Calculated properties

Q: What does MACE-MPA-0 (machine-learned potential) give for Cu2HgSnSeS3 (space group Cm)?
A: The formation energy is -0.3 eV per atom.

Q: What does GGA-PBEsol give for intermetallic Ca₃La₄ (space group I4/mmm)?
A: The formation energy is 0.0 eV per atom.

Task: estimate the r2SCAN+D3(BJ) result for Sb₄SeSTe₄ (space group Pm).
Answer: formation energy -0.2 eV per atom

Task: estimate the GGA-PBEsol result for Mg₂Pb₃Se₃Te₂ (space group Imm2).
Answer: formation energy -0.7 eV per atom